Calculations on caesium selenide (P63/mmc, no. 194) (at 1 GPa) with HSE06@PBE yield a calculated smallest direct gap of 2.970 eV.
Calculations on ordered AlSe0.5S0.5 (Pmn21, no. 31) (at 2 GPa) with DFT-PBE yield a volume of 23.9 Å³ per atom.
Calculations on CdMgSeTe (Pmm2, no. 25) with DFT (r2SCAN) yield a volume of 30.9 Å³ per atom.
With DFT-PBE, we obtain for HfSiO4 (Ima2) (remark: doubtful) a lattice constant c of 10.87 Å.
Calculations on TaW2NbSi5 (Cm, no. 8) with PET-OMat-S (machine-learned potential) yield a lowest optical phonon at the zone centre (negative if imaginary) of 99.09 cm⁻¹.
Calculations on Ge2Sb2Se2Te3 (Cm, no. 8) with WC (remark: doubtful: the gap is so narrow that the bands may be crossed or inverted) yield a calculated band gap of 0.08 eV.
Calculations on Zn2CdSe3 (P3m1, no. 156) with optB88-vdW yield a calculated band gap of 0.79 eV.
With DFT-PBE, we obtain for SnLi3C2 (Imm2, no. 44) a calculated smallest direct gap of 0.825 eV.